Computed values

At the rVV10 level, C10H6O2 (P-1, no. 2) (under 0.5 GPa) shows a volume per atom of 9.4 Å^3/atom.